{"compound": "scandium indium aluminum nitride (ScIn2AlN4)", "space_group": "P2/m, monoclinic", "method": "MACE-MPA-0 (machine-learned potential)", "bulk elastic modulus [GPa]": 191}
{"compound": "CsAg2Bi intermetallic", "space_group": "Pmmn, orthorhombic", "method": "PET-MAD-S 1.6 (machine-learned potential)", "bulk elastic modulus [GPa]": 18}
{"compound": "Ca2OPo", "space_group": "P4/nmm, tetragonal", "method": "PBEsol", "bulk elastic modulus [GPa]": 52}
{"compound": "Mo3Rh intermetallic", "space_group": "Immm, orthorhombic", "method": "PBEsol", "bulk elastic modulus [GPa]": 275}